Simulation summary

LC-ωPBE-D3(BJ)/SMD//B3LYP-D4 with no outer waters gives the aqueous conversion of [Ga(C6H12NO4)(H2O)2]²⁺ (octahedral, singlet, ligand bound by 2 alcohol OH, 1 amine N and 1 carboxyl O, protonated at coordinated alcohol O ×2) to [Ga(C6H12NO4)(H2O)3]²⁺ (octahedral, singlet, ligand bound by 1 alcohol OH, 1 amine N and 1 carboxyl O, protonated at alcohol O and coordinated alcohol O) (balanced by liquid water; ligand, in any protonation state: bicinate) (remark: not checked against measurements) a standard-state Gibbs free energy change (25 °C) of 14.8 kJ mol⁻¹.
ωB97M-V/SMD//B3LYP-D4 with no outer waters predicts that the aqueous conversion of [CuF4(H2O)2]⁻ (octahedral, triplet) to [CuF4(H2O)]⁻ (square pyramidal, singlet) (stoichiometry completed with H₂O(l)) (remark: not checked against measurements) has a standard-state Gibbs free energy change (25 °C) of -1.7 kJ mol⁻¹.
ωB97M-V/SMD//B3LYP-D4 with 12 explicit outer waters and a learned potential's vibrations predicts that the aqueous conversion of [PbBr(H2O)4]⁺ (square pyramidal, singlet) to [PbBr(H2O)3]⁺ (seesaw, singlet) (stoichiometry completed with H₂O(l)) (remark: not checked against measurements; unsure by about 10 kJ/mol) has a standard-state Gibbs free energy change (25 °C) of 10.0 kJ mol⁻¹.
ωB97M-V/SMD//B3LYP-D4 with no outer waters gives the aqueous conversion of [Hf(C6H5O3)(OH)3(H2O)] (distorted octahedral, singlet, ligand bound by 1 carbonyl O and 1 phenolic O) to [Hf(C6H5O3)(OH)3] (trigonal bipyramidal, singlet, ligand bound by 1 carbonyl O and 1 phenolic O) (balanced by liquid water; ligand, in any protonation state: maltolate) (remark: not checked against measurements) a standard-state Gibbs free energy change (25 °C) of 17.1 kJ mol⁻¹.
r²SCAN-D4/SMD//B3LYP-D4 with no outer waters predicts that the aqueous conversion of [Y(C6H5O2)(H2O)6]²⁺ (dodecahedral, singlet, ligand bound by 1 phenolic O and 1 phenolic OH, protonated at coordinated phenolic O) to [Y(C6H5O2)(H2O)5]²⁺ (capped trigonal prismatic, singlet, ligand bound by 1 phenolic O and 1 phenolic OH, protonated at coordinated phenolic O) (balanced by liquid water; ligand, in any protonation state: catecholate) (remark: not checked against measurements) has a standard-state Gibbs free energy change (25 °C) of 7.5 kJ mol⁻¹.
LC-ωPBE-D3(BJ)/SMD//B3LYP-D4 with no outer waters gives the aqueous conversion of [Sc(C6H4O2)(H2O)4]⁺ (octahedral, singlet, ligand bound by 2 phenolic O) to [Sc(C6H5O2)(OH)(H2O)3]⁺ (octahedral, singlet, ligand bound by 1 phenolic O and 1 phenolic OH, protonated at coordinated phenolic O) (balanced by liquid water; ligand, in any protonation state: catecholate) (remark: not checked against measurements) a standard-state Gibbs free energy change (25 °C) of 14.6 kJ mol⁻¹.
LC-ωPBE-D3(BJ)/SMD//B3LYP-D4 with no outer waters predicts that the aqueous conversion of [Mo(C4H4O6)(H2O)3]⁺ (octahedral, quartet, ligand bound by 1 alcohol OH and 2 carboxyl O, protonated at alcohol O and coordinated alcohol O) to [Mo(C4H4O6)(H2O)4]⁺ (octahedral, quartet, ligand bound by 1 alcohol O and 1 carboxyl O, protonated at alcohol O and carboxyl O) (balanced by liquid water; ligand, in any protonation state: L-tartrate) (remark: not checked against measurements) has a standard-state Gibbs free energy change (25 °C) of 10.4 kJ mol⁻¹.
r²SCAN-D4/SMD//B3LYP-D4 with no outer waters predicts that the aqueous conversion of [Pb(C6H5O2)(H2O)2]⁺ (distorted seesaw, singlet, ligand bound by 1 phenolic O and 1 phenolic OH, protonated at coordinated phenolic O) to [Pb(C6H5O2)(H2O)4]⁺ (square pyramidal, singlet, ligand bound by 1 phenolic O, protonated at phenolic O) (balanced by liquid water; ligand, in any protonation state: catecholate) (remark: not checked against measurements) has a standard-state Gibbs free energy change (25 °C) of 14.3 kJ mol⁻¹.